First-principles data

At the r2SCAN+U level, wurtzite MnO shows an average volume of manganese atoms by Bader partitioning of 11.9 Å³ and an average volume of oxygen atoms by Bader partitioning of 14.7 Å³.